DFT results

Calculations on the Pt_n cluster (n = 2) on a clean wurtzite ZnO(10-10) slab (lowest-energy structure found, unreacted with the surface) with HSE06+D3(BJ)//r²SCAN+rVV10 (remark: the same calculation in r2SCAN+rVV10 missed its lab check; the intact adatom is only metastable) yield a cluster binding energy per atom vs. separated adatoms on the surface (positive = bound) of 0.50 eV and a dissociation energy for loss of one atom as an isolated adatom of 1.01 eV.